DFT results

formula & case & method & remark & coverage Γ of lowest E per molecule (tested at 3.64, 4.55 and 5.21) [molecules/nm²] \\
\hline
pristine Cu(111) & ordered monolayer of the alcohol C18H38O (R-OH → RO* + ½ H2, R = octadecyl) & BEEF-vdW on rev-vdW-DF2 geometries & this kind of calculation missed its lab check & 3.64 \\